- Ga3O3N (space group Ima2, #46): r2SCAN meta-GGA density 6.27 g/cm³, energy above competing phases 68 meV/atom, cohesive energy 4.73 eV/atom
- TlPd15Th4 (space group P4/m, #83): r2SCAN meta-GGA density 12.55 g/cm³, energy above competing phases -7 meV/atom, cohesive energy 5.21 eV/atom, states at Fermi level 0.11 per eV per atom
- Ti2CN (space group P4/mmm, #123): r2SCAN meta-GGA density 5.17 g/cm³, energy above competing phases 6 meV/atom, cohesive energy 6.94 eV/atom, states at Fermi level 0.31 per eV per atom
- Hf8N7 (space group Fm-3m): r2SCAN meta-GGA density 13.70 g/cm³, cohesive energy 7.40 eV/atom, states at Fermi level 0.382 per eV per atom
- Yb2Te5O13 (space group P-1): r2SCAN meta-GGA density 6.49 g/cm³, energy above competing phases -8 meV/atom, cohesive energy 4.35 eV/atom
- Bi2FeGaO6 (space group R3): r²SCAN+U density 8.58 g/cm³
- Ga2Se5 (space group C2/m, #12): r²SCAN+rVV10 density 4.97 g/cm³, energy above competing phases 33 meV/atom, cohesive energy 3.26 eV/atom
- ZrSc5N4 (space group C2/m, #12): r2SCAN meta-GGA density 4.37 g/cm³, energy above competing phases 58 meV/atom, cohesive energy 6.20 eV/atom, states at Fermi level 0.31 per eV per atom
- Cd(C4H3O2N2)Cl·H2O (space group P21/c): r²SCAN+rVV10 density 2.68 g/cm³, energy above competing phases 126 meV/atom, cohesive energy 4.62 eV/atom
- PtLaSr (space group Pmmn, #59): r²SCAN+rVV10 density 6.37 g/cm³, energy above competing phases 32 meV/atom, cohesive energy 4.87 eV/atom, states at Fermi level 0.76 per eV per atom
- Hg2CuBS4 (space group I-4, #82): r2SCAN meta-GGA density 6.52 g/cm³, energy above competing phases 34 meV/atom, cohesive energy 3.16 eV/atom
- triuranium pentasilicide (U3Si5) (space group P-62m, #189), nonmagnetic calculation: r2SCAN meta-GGA density 9.90 g/cm³, cohesive energy 5.18 eV/atom, states at Fermi level 1.822 per eV per atom [observed: U3Si5 (hexagonal, P6/mmm): density = 9.25 g/cm³]
- AlHg2CuSe4 (space group I-4, #82): r²SCAN+rVV10 density 6.75 g/cm³, energy above competing phases 7 meV/atom, cohesive energy 3.00 eV/atom
- tungsten tetraboride (WB4) (space group P63/mmc, #194): r²SCAN+rVV10 density 9.17 g/cm³, energy above competing phases 0 meV/atom, cohesive energy 6.97 eV/atom, states at Fermi level 0.09 per eV per atom
- NbTi5 (space group Cm, #8): GGA-PBEsol density 5.48 g/cm³, energy above competing phases 54 meV/atom, states at Fermi level 1.16 per eV per atom
- Ga7Li2 (space group Cm, #8): r2SCAN meta-GGA density 4.90 g/cm³, energy above competing phases -28 meV/atom, cohesive energy 2.79 eV/atom